When the HF/H₃O⁺ pathway for Si–O cleavage of the SiO_xN_y model cluster Si(NH₂)₃-OSiH₃ in water (3 further explicit waters, etchant at 1 mol/L, its parts already together, associative path) is calculated with r2SCAN-D4/SMD//B3LYP-D4 (remark: this method missed its lab check), the Gibbs energy of the fourth intermediate relative to the separated reactants (adduct, 25 °C) is -94.5 kJ/mol, the Gibbs energy of the fifth transition state relative to the separated reactants (H transfer, 25 °C) is -83.7 kJ/mol, the Gibbs energy of the fifth intermediate relative to the separated reactants (adduct, 25 °C) is -77.7 kJ/mol, the Gibbs energy of the sixth transition state relative to the separated reactants (Si-O breaks, 25 °C) is -70.6 kJ/mol and the Gibbs energy of the product complex relative to the separated reactants (25 °C) is -150.8 kJ/mol.
When Rh(CH₂CHCH₂)₂(CH₂CCH₂)(ads) → Rh(CH₂CHCH₂)₂(ads) + CH₂CCH₂(ads) on RhSi(011) with Si termination, MnP structure type, axes b < a < c is calculated with harmonic transition-state theory on RPBE//rev-vdW-DF2, the log10 of the forward rate constant in s⁻¹ (200 °C) is 4.4, the log10 of the forward rate constant in s⁻¹ (300 °C) is 5.8, the log10 of the forward rate constant in s⁻¹ (400 °C) is 6.8 and the log10 of the backward rate constant in s⁻¹ (300 °C, per site at unit coverages) is 0.1.
We ran r2SCAN+rVV10 on 1H-MoS₂ monolayer, free-standing, with two side-by-side S vacancies in the upper S plane and one Hf atom (where it lands from above, in a periodic sheet of 79 atoms) and found that its highest filled level relative to the vacuum (on the atom's side) is -5.55 eV and its lowest empty level relative to the vacuum (on the atom's side) is -4.59 eV.
When Mo on Al's site in α-AlF3 (R-3c) is calculated with r²SCAN (remark: the spin is unsure), the unpaired electrons (charge +3) is 0.0, the unpaired electrons (charge +2) is 1, the unpaired electrons (charge +1) is 2, the unpaired electrons (charge 0) is 3, the unpaired electrons (charge -1) is 2 and the local moment on the Mo atom (charge +2, in its PAW sphere) is 0.85 μB.
We ran transition-state theory on HSE06-D3(BJ)//r2SCAN+rVV10 with a ωB97M-V cluster correction on the reaction GeCl2(g) → GeCl2* (addition to dangling bonds; the Ge atom bridges the two sites) at the two atoms of one dimer (bare Si and bare Si) on otherwise H-terminated Si(001)-(2×1) (2.36 nm² cell) (remark: r2SCAN+rVV10 missed its lab check on barriers; a barrierless path may exist; a lower path may exist) and found that its log10 of the rate of crossing the barrier in s⁻¹ (from the gas at 1 Torr, per free site, 1000 °C) is 4.1, its log10 of the rate constant of crossing the barrier in s⁻¹ (from the adsorbed state, 400 °C) is 1.0, its log10 of the rate constant of crossing the barrier in s⁻¹ (from the adsorbed state, 600 °C) is 3.7, its log10 of the rate constant of crossing the barrier in s⁻¹ (from the adsorbed state, 800 °C) is 5.4 and its log10 of the rate constant of crossing the barrier in s⁻¹ (from the adsorbed state, 1000 °C) is 6.5.
We ran r²SCAN on wurtzite AlN doped with 25% Sc on the cation sites ((0001) film at +1% biaxial strain, one quasi-random Al36Sc12N48 cell, uniform polarization reversal through the layered hexagonal structure) (remark: the same calculation in r2SCAN+rVV10 missed its lab check; real films switch at far lower fields) and found that its intrinsic coercive field from the path's steepest slope (forward) is 23.4 MV/cm and its intrinsic coercive field from the path's steepest slope (backward) is 22.8 MV/cm.
When N bound to a monovacancy in Al (Fm3̄m, no. 225) (vacancies in equilibrium, under 1 bar each of NH3 and H2, if no compound forms) is calculated with RPBE on rescaled r2SCAN geometries (remark: not checked against measurements; a site further from the vacancy may bind it more; beyond the dilute limit, so only a formal value), the log10 of the solubility in N atoms per host atom (800 °C) is -0.9.
When the gas-phase dissociative ionization e⁻ + YCl3(SMe2) → YCl3⁺ + Me2S + 2 e⁻ is calculated with ωB97M-V//ωB97X-D3(BJ) (remark: not checked against measurements), the thermochemical threshold energy at 0 K is 11.86 eV.